[MACE-MPA-0+D3(BJ) (machine-learned potential)] HfZrSe3S3 [Pm], As at the S position (As_S) (site 3 of 3), 1 in 12: substitutional energy = 1.90 eV